* Ge_Si at the TaSi2(10-10)/Si(001) interface, 2D concentration of 1.12×10¹⁴ atoms per cm²: DFT (r2SCAN) (remark: the contact is strongly strained; an idealized interface; this method failed its lab check) total energy with the impurity replacing Si in the interior of Si minus that with it at the main interface site 0.06 eV, energy at the substitutional site in the sixth Si atomic layer relative to the main interface site 0.05 eV, substitutional impurity energy in the third atomic plane of silicon, referenced to the principal interface site 0.04 eV, ΔE (substituting for Si in Si atomic layer 2, relative to the main interface site) 0.00 eV, site energy w.r.t. the main interface site (substitutional, 1st Si atomic layer) 0.04 eV, substitutional impurity energy on the silicon site in the bulk region of TaSi2, referenced to the principal interface site 0.63 eV
* amorphous SiO2/largely crystalline HfO2 with an oxide layer whose cations are 75% Li and 25% Sr: r²SCAN with HSE06's opening (remark: a learned potential made the glass) computed slab band-gap energy 4.979 eV
* Fm-3m Pd(110) deposited on Pmc21 InGaN2(100) [wurtzite (11-20)]: r²SCAN+rVV10 with HSE06 band edges (remark: this method failed a lab check: a barrier's change between two metals on one substrate) E_c − E_F at the interface 0.46 eV, E_F − E_v at the interface 1.14 eV
* P-4m2 InGaP2(112) [zincblende (110)] grown on Pnnm PtO2(100): r²SCAN+rVV10 with HSE06 band edges band offset VBM(InGaP2) − VBM(PtO2) 0.51 eV, band offset CBM(InGaP2) − CBM(PtO2) 0.18 eV